{"formula": "reaction Rh(EtCp)(chd)* → Rh(cyclo[CH2CHCHCHCHCH])(EtCp)* + H* on Rh(111) precovered with 7.6 CO per nm²", "case": "1.57 nm² cell, chd: 1,3-cyclohexadiene", "xc": "RPBE//rev-vdW-DF2", "remark": "the reactant is unbound in this method, so this means little; the top lies below the separated reactants or products", "activation barrier from the adsorbed reactant [eV]": -0.09}